First-principles data

Within PET-MAD (a learned potential), O/Mg(0001) (ε = +0.8%) is found to have an O chemisorption energy at 1/4 ML of -5.62 eV, an adsorption energy of oxygen on increasing the coverage from 1/4 to 1/2 ML of -5.87 eV, an O adsorption energy (θ = 1/2 → 1 ML) of -5.95 eV and a vertical vibrational frequency of oxygen at a coverage of 1/4 monolayer of 273 cm⁻¹. a Σ5(210) Cu GB with S_i at site 1 and S_Cu at the loose site was studied in PET-MAD (a learned potential), where its energy of segregation per defect equals -0.996 eV and its excess volume V$_{ex}$ equals 2.79 Å. Within PET-MAD (a learned potential), O/Ru(1 ML)/Rh(111) (ε = +0.7%) is found to have an O chemisorption energy at 1/4 ML of -3.96 eV, an adsorption energy of oxygen on increasing the coverage from 1/4 to 1/2 ML of -3.49 eV, an O adsorption energy (θ = 1/2 → 1 ML) of -2.58 eV and a vertical vibrational frequency of oxygen at a coverage of 1/4 monolayer of 523 cm⁻¹. O/Rh(111) (ε = -1.3%) was studied in BEEF-vdW (VASP, free layers: 2, k points: 12, layers: 4), where its O chemisorption energy at 1/4 ML equals -1.76 eV, its adsorption energy of oxygen on increasing the coverage from 1/4 to 1/2 ML equals -1.35 eV, its O adsorption energy (θ = 1/2 → 1 ML) equals -0.316 eV, its Φ(1/4 ML) − Φ(clean) equals 0.72 eV and its vertical vibrational frequency of oxygen at a coverage of 1/4 monolayer equals 473 cm⁻¹. the As hop along Si²⁺-O-Si³⁺ at Si(001)/SiO$_2$ (interface model B, across site 24, ∠Si-O-Si = 152°, ε = -6.0%) was studied in PET-MAD (a learned potential), where its form. energy w.r.t. the atom in c-Si equals 4.47 eV and its migration barrier equals 1.27 eV. S hopping along Si²⁺-O-Si⁴⁺ at a Si(001)/SiO2 interface, model A (across 29: Si-O-Si 171°) was studied in hybrid DFT (HSE06), where its form. energy w.r.t. the atom in c-Si equals 1.44 eV, its hop reaction energy (E$_{FS}$ − E$_{IS}$) equals 0.294 eV and its migration barrier equals 0.675 eV. the Σ3(112) GB of Ir with O_i at site 1 and H_i at site 3 was studied in PET-MAD (a learned potential), where its energy of segregation per defect equals -0.893 eV and its excess volume V$_{ex}$ equals 0.822 Å. Within PET-MAD (a learned potential), O/Li(1 ML)/Ag(111) (ε = +2.5%) is found to have an O chemisorption energy at 1/4 ML of -4.85 eV, an adsorption energy of oxygen on increasing the coverage from 1/4 to 1/2 ML of -5.39 eV, an O adsorption energy (θ = 1/2 → 1 ML) of -1.46 eV and a vertical vibrational frequency of oxygen at a coverage of 1/4 monolayer of 239 cm⁻¹. a Σ17(410) grain boundary in Mo, second form, with C in hole 1 and its tight atom taken out was studied in PET-MAD (a learned potential), where its energy of segregation per defect equals -2.07 eV, its γ$_{GB}$ equals 1.49 J/m^2 and its excess volume V$_{ex}$ equals 0.266 Å. Within r2SCAN (VASP), a Σ9(221) grain boundary in Co with B in hole 1 is found to have an energy of segregation per defect of -1.71 eV. B_i in the a-Ti$_{0.50}$Si$_{0.50}$ layer of a contact to Si (site 1, coordination 2 Ti + 4 Si, wide sample #8) was studied in a tunnelling model on r2SCAN (VASP, relaxed), where its log₁₀ of contact resistivity ρ$_c$ in Ω-cm² equals -8.96. Within kinetic Monte Carlo on BEEF-vdW (VASP), chemisorbed oxygen on Au(111) dosed at 400 K with 30 L of O$_2$ is found to have a θ$_O$ of 0.00 ML.